According to HISS, a (1 1 0) slab of ThIrBi (F$\bar{4}$3m) (9.6 Å film) has an ionization energy of 3.8 eV.
At the N12-SX level, a (0 1 0) slab of Sr$_2$ZnNAs (P2$_1$/m) (4.0 Å film) shows an ionization energy of 3.1 eV.